DFT results

## SrNbP₂O₈ (C2/m)
HSE06 results
formation energy: -2.64 eV/atom

## Mg₂GaBiO₆ (R3), -3% equibiaxial strain in (10-10)
PBEsol results
lowest optical phonon at the zone centre (negative if imaginary): 177.6 cm⁻¹
mean electronic relative permittivity: 5.108
long-wavelength refractive index (mean over directions): 2.260

## Ge₆SiC (R3m), under uniaxial strain of +0.5% in the [0001] direction
r²SCAN+rVV10 results
density of states within about 0.2 eV of the Fermi level: 0.059 states/eV per atom
energy relative to the unstrained cell: 0.303 meV/atom
uniaxial stress, positive in tension: 0.982 GPa

## Cs₂Cd₂BrCl₅ (Cm)
PET-MAD-S 1.6 (machine-learned potential) results
remark: without LO-TO splitting
highest zone-center phonon: 236 cm-1